When the reaction Y* + F* + Sn(acac)2(g) → Y(acac)* + SnF(acac)(g) at the added Y atom (originally bonded to 6 F) on YF3(010) with one added YF3 unit (1.66 nm² cell) is calculated with HSE06-D3(BJ)//r2SCAN+rVV10 (remark: not checked against measurements), the energy change on ligand uptake is -0.71 eV. We ran PBE0-D3(BJ)/SMD//B3LYP-D4 on the aqueous cleavage of the Si-N bond of Si(OH)3-NHBH2 (a cluster model of SiBN) by water (helped by H3PO4) (3 further explicit waters, etchant at 1 mol/L, direct path with no adduct) (remark: this method missed its lab check) and found that its free energy of the pre-reaction complex with respect to the isolated reactants at 25 °C is 9.1 kJ mol⁻¹.